Ge3Si5 (Amm2), +4.5% biaxial strain in the (001) plane by DFT (LDA) (remark: without LO-TO splitting) => top zone-centre optical mode 454 cm-1
V₂O₂Se (I4₁md, no. 109), at a pressure of 3 GPa by DFT-PBEsol => mean density of states in a window of roughly ±0.2 eV centred on EF 0.832 states/eV per atom, electron spin polarization in an energy window around EF 10.50 %, maximum local spin moment 0.670 μ_B
In₉Ni₄Eu₄Dy₇ (Cmmm, no. 65) by PBE+U => volume 24.9 Å³/atom
Ca₂KRbF₆ (Fm3̄m, no. 225) by DFT (r2SCAN) => volume 17.5 Å³/atom